crystal & space group & system & functional & remark & result \\
\hline
Ag$_5$ScAs & No. 123 & (001) biaxial strain, ε = +2% & LDA & - & density of states within about 0.2 eV of the Fermi level 0.521 states/eV per atom; energy relative to the unstrained cell 2.818 meV/atom; mean in-plane stress, positive in tension 1.271 GPa \\
RuTa$_2$ & No. 12 & uniaxially strained by -1.2% along [100] & optB88-vdW & - & density of states within about 0.2 eV of the Fermi level 0.716 states/eV per atom \\
Pb$_4$Ni$_3$Pt$_2$ & No. 156 & under 6 GPa & PBEsol & - & density of states within about 0.2 eV of the Fermi level 0.492 states/eV per atom \\
Pt$_8$Ti & No. 139 & uniaxially strained by -2% along [110] & r2SCAN & - & density of states within about 0.2 eV of the Fermi level 0.891 states/eV per atom; energy relative to the unstrained cell 3.511 meV/atom; uniaxial stress, positive in tension -3.626 GPa \\
Ir$_6$TiZr & No. 225 & uniaxially strained by +1.6% along [001] & HSE06 & - & density of states within about 0.2 eV of the Fermi level 0.499 states/eV per atom \\
CoMn & No. 65 & - & rev-vdW-DF2 & not the ground state & density of states within about 0.2 eV of the Fermi level 1.673 states/eV per atom; spin polarisation near the Fermi level 3.21 %; largest spin moment on one atom 0.536 μB \\
Zn$_2$NbGe & No. 123 & - & optB88-vdW & - & density of states within about 0.2 eV of the Fermi level 0.594 states/eV per atom; mean Fermi velocity 5.217 10⁵ m/s \\
L12 Ni3Sn & Pm-3m & -2.4% uniaxial strain along [001] & r2SCAN & doubtful: the average over energy may be far from the value at the Fermi level itself, and can even change the other way & density of states within about 0.2 eV of the Fermi level 0.646 states/eV per atom \\
HfPd2Al & P63/mmc & - & WC+SOC & - & density of states within about 0.2 eV of the Fermi level 0.561 states/eV per atom \\
Pb$_2$Mn$_2$Ba & No. 139 & keeping the BaMn$_2$Sn$_2$ lattice & PBEsol+SOC & - & density of states within about 0.2 eV of the Fermi level 0.378 states/eV per atom; largest spin moment on one atom 3.523 μB; largest orbital moment on one atom, in size 0.078 μB \\
V$_4$Ta$_3$ & No. 139 & - & HSE06 & - & density of states within about 0.2 eV of the Fermi level 1.158 states/eV per atom \\
InBNSb & No. 156 & - & vdW-DF3-opt1 & - & density of states within about 0.2 eV of the Fermi level 0.210 states/eV per atom \\